Task: estimate the GGA-PBEsol result for NiIrFeNb (space group Pmmm, No. 47) (-1.5% biaxial strain parallel to (001)).
Answer: maximum first-shell bond length around nickel 2.652 Å and perpendicular strain ε⊥ along the (001) normal 1.423 %

Task: estimate the GGA-PBEsol result for Zn3NiGd2 (space group Pmm2, No. 25) (+1.5% [010] uniaxial strain).
Answer: maximum first-shell bond length around nickel 2.519 Å and average strain perpendicular to the loading direction -0.540 %

Q: What does r²SCAN give for PtNiTe10 (space group C2/m, No. 12) (+1% biaxial strain parallel to (001))?
A: The maximum first-shell bond length around nickel is 2.665 Å and the perpendicular strain ε⊥ along the (001) normal is -0.695 %.

Q: What does GGA-PBEsol give for NiCo4 (space group Immm, No. 71)?
A: The maximum first-shell bond length around nickel is 2.460 Å.

Task: estimate the r²SCAN result for Ni2Nb (space group Immm, No. 71).
Answer: maximum first-shell bond length around nickel 2.755 Å

Task: estimate the r²SCAN result for Ni3Sb2 (space group Ibam) (+2% biaxial strain in the (001) plane).
Answer: maximum first-shell bond length around nickel 3.178 Å and perpendicular strain ε⊥ along the (001) normal -1.573 %

Task: estimate the GGA-PBEsol result for Ni5PtCoPd3 (space group Pm, No. 6) (-1.5% biaxial strain parallel to (001)).
Answer: maximum first-shell bond length around nickel 2.702 Å and perpendicular strain ε⊥ along the (001) normal 1.504 %

Q: What does HSE give for α-MoNiO4 (+2.4% biaxial strain parallel to (100))?
A: The maximum first-shell bond length around nickel is 2.123 Å and the perpendicular strain ε⊥ along the (100) normal is -2.447 %.